Simulation summary

H-saturated 4H-SiC(000-1) (one H on each topmost C) after 6.1 O/nm² of adsorption, 0.98 nm² slab cell | r²SCAN+rVV10 (remark: a rebuilt layer, which a real surface needn't reach; from a provisional projection; on the hexagonally stacked one of this polytype's two terraces; this coverage is unstable against its neighbours, or a lower structure was missed) | O–Si ICOHP averaged over added O coordinated to 1 C and 1 Si -8.82 eV | mean O-Si bond order ICOBI for added O bonded to 1 C and 1 Si 0.76 | avg. O–C ICOHP, added O bonded to 1 C and 1 Si -11.12 eV | average O–C bond order (ICOBI) for added O coordinated to 1 C and 1 Si 0.93